First-principles data

[DFT-r2SCAN] Ba2Mn2SnAs4 [Ibam]: energy of formation = -0.84 eV per atom
[r2SCAN+rVV10] Tl2CuSbSe3 [P213]: net moment = 0.00 μB per atom
[DFT-PBE] delta-Ni5Ga3: density = 8.72 g/cm³, energy above competing phases = -2 meV/atom, cohesive energy = 4.32 eV/atom, states at Fermi level = 0.54 per eV per atom
[PBE linear response, mean field] half-Heusler MnPdSb, transition: Curie: mean-field Curie temperature by linear response = 937 K
[r2SCAN+rVV10] SnGe4Te5 [R3m]: theoretical least direct gap = 0.61 eV
[r2SCAN+U] CuNiO2 [C2/m]: energy of formation = -0.98 eV per atom
[r2SCAN+rVV10] potassium vanadium trifluoride (KVF3) [I4/mcm]: largest atomic moment = 2.23 μB, magnetisation = 0.00 T, lead of parallel spins over the best other order = -43 meV per magnetic atom
[DFT-r2SCAN] K3Cu2O4 [Cmcm]: theoretical band gap = 0.53 eV